DFT results

| Crystal | Space group | Theory | Remark | Calculated electronic band gap [eV] | lab value |
|---|---|---|---|---|---|
| silver sulfide | Fm3̄m | B3PW91 | doubtful: the run may have ended in a false, metastable or unconverged electronic or spin state | 0.55 | Ag2S (P21/c): band gap 1.06 eV |